DFT results

Compound; Symmetry; Case; Theory; Remark; Result
Ba5SnS6; C2/m; (010) surface, 6.6 Å film; LDA; doubtful: it includes the strain energy of another functional's geometry; surface energy 0.85 J/m2
La₈Sb₃As₂S₃; C2/m; -; PBEsol; -; volume 29.1 Å³/atom